Calculated properties

crystal	method	remark	result
HfSr on an a-Al2O3 substrate	DFT-r2SCAN	a learned potential made the glass	work function of the parted electrode 2.578 eV; unrelaxed work of separation 2.660 J/m²
largely disordered Pb3La on an a-Al2O3 substrate	DFT-r2SCAN	a learned potential made the glass	work function of the parted electrode 2.999 eV; unrelaxed work of separation 1.381 J/m²
largely disordered SrTi on an a-ZrO2 substrate, interfacial oxygen 2 nm⁻²	DFT-r2SCAN	a learned potential made the glass	work function of the parted electrode 2.810 eV; unrelaxed work of separation 3.826 J/m²
crystalline PtTa on an a-HfSiO4 substrate, interfacial oxygen 2 nm⁻²	DFT-r2SCAN	a learned potential made the glass	work function of the parted electrode 4.806 eV; unrelaxed work of separation 1.934 J/m²
Ni3Ru on amorphous Al2O3	DFT-r2SCAN	a learned potential made the glass	work function of the parted electrode 4.457 eV; unrelaxed work of separation 1.566 J/m²
Ir3W on an a-HfO2 substrate	DFT-r2SCAN	a learned potential made the glass	work function of the parted electrode 4.873 eV; unrelaxed work of separation 2.137 J/m²
W3Ru on an a-Al2O3 substrate	DFT-r2SCAN	a learned potential made the glass	work function of the parted electrode 4.310 eV; unrelaxed work of separation 2.212 J/m²
crystalline W3Tc on an a-Al2O3 substrate	DFT-r2SCAN	a learned potential made the glass	work function of the parted electrode 4.847 eV; unrelaxed work of separation 2.275 J/m²
largely disordered Pt3Lu on an a-HfO2 substrate, interfacial oxygen 4.5 nm⁻²	DFT-r2SCAN	a learned potential made the glass	work function of the parted electrode 4.159 eV
largely disordered CaW on an a-HfO2 substrate, interfacial oxygen 2 nm⁻²	DFT-r2SCAN	a learned potential made the glass	work function of the parted electrode 2.827 eV; unrelaxed work of separation 3.355 J/m²
crystalline CuNb on an a-HfSiO4 substrate, interfacial oxygen 4.5 nm⁻²	DFT-r2SCAN	a learned potential made the glass	work function of the parted electrode 4.730 eV; unrelaxed work of separation 2.191 J/m²
Ca3Ni on an a-HfO2 substrate	DFT-r2SCAN	a learned potential made the glass	work function of the parted electrode 2.834 eV
largely disordered Pb on amorphous ZrO2 with 4.5 O/nm² between them	DFT-r2SCAN	a learned potential made the glass	work function of the parted electrode 4.909 eV
Au3Ni on an a-ZrO2 substrate	DFT-r2SCAN	a learned potential made the glass	work function of the parted electrode 4.985 eV; unrelaxed work of separation 0.877 J/m²
crystalline HfVN2 on an a-Al2O3 substrate	DFT-r2SCAN	a learned potential made the glass	work function of the parted electrode 2.735 eV; unrelaxed work of separation 1.635 J/m²
HfIr on an a-Al2O3 substrate	DFT-r2SCAN	a learned potential made the glass	work function of the parted electrode 3.492 eV; unrelaxed work of separation 3.319 J/m²
GaW on amorphous ZrO2	DFT-r2SCAN	a learned potential made the glass	work function of the parted electrode 4.427 eV; unrelaxed work of separation 0.957 J/m²
crystalline NbTiN2 on amorphous Al2O3 with 2 O/nm² between them	DFT-r2SCAN	a learned potential made the glass	work function of the parted electrode 4.519 eV; unrelaxed work of separation 2.671 J/m²
crystalline Ag3Ti on an a-HfO2 substrate	DFT-r2SCAN	a learned potential made the glass	work function of the parted electrode 3.937 eV; unrelaxed work of separation 1.912 J/m²
TaTi on an a-Al2O3 substrate	DFT-r2SCAN	a learned potential made the glass	work function of the parted electrode 3.558 eV; unrelaxed work of separation 3.443 J/m²
crystalline AuIr on amorphous Al2O3	DFT-r2SCAN	a learned potential made the glass	work function of the parted electrode 5.394 eV; unrelaxed work of separation 0.962 J/m²
crystalline NiRu on amorphous Al2O3 with 2 O/nm² between them	DFT-r2SCAN	a learned potential made the glass	work function of the parted electrode 5.534 eV; unrelaxed work of separation 1.670 J/m²
Zr3Os on an a-ZrO2 substrate	DFT-r2SCAN	a learned potential made the glass	work function of the parted electrode 3.426 eV; unrelaxed work of separation 3.923 J/m²
crystalline W3AlN4 on an a-Al2O3 substrate, interfacial oxygen 4.5 nm⁻²	DFT-r2SCAN	a learned potential made the glass	work function of the parted electrode 5.827 eV
largely disordered Ba3Ni on an a-HfO2 substrate, interfacial oxygen 4.5 nm⁻²	DFT-r2SCAN	a learned potential made the glass	work function of the parted electrode 2.564 eV
Bi3Sc on an a-Al2O3 substrate	DFT-r2SCAN	a learned potential made the glass	work function of the parted electrode 3.633 eV; unrelaxed work of separation 0.982 J/m²
Ga on amorphous HfSiO4	DFT-r2SCAN	a learned potential made the glass	work function of the parted electrode 4.217 eV; unrelaxed work of separation 0.398 J/m²
largely disordered LuW on amorphous Al2O3 with 7 O/nm² between them	DFT-r2SCAN	a learned potential made the glass	work function of the parted electrode 3.385 eV
Sn3Hf on an a-ZrO2 substrate	DFT-r2SCAN	a learned potential made the glass	work function of the parted electrode 3.937 eV; unrelaxed work of separation 1.421 J/m²
crystalline Ag3Cd on amorphous HfO2 with 4.5 O/nm² between them	DFT-r2SCAN	a learned potential made the glass	work function of the parted electrode 5.185 eV; unrelaxed work of separation 2.965 J/m²
largely disordered BaY on an a-Al2O3 substrate, interfacial oxygen 2 nm⁻²	DFT-r2SCAN	a learned potential made the glass	work function of the parted electrode 2.629 eV; unrelaxed work of separation 3.114 J/m²
crystalline MoPt on an a-ZrO2 substrate, interfacial oxygen 4.5 nm⁻²	DFT-r2SCAN	a learned potential made the glass	work function of the parted electrode 5.774 eV; unrelaxed work of separation 3.484 J/m²